First-principles data

r2SCAN gives interstitial C paired with Zr substituting for Cu in Cu in Fm-3m (108-site supercell, pair separation 2.42 Å, 3 common host neighbors, C coordinated by 6 Cu) a shortest C-Cu distance of 1.92 Å.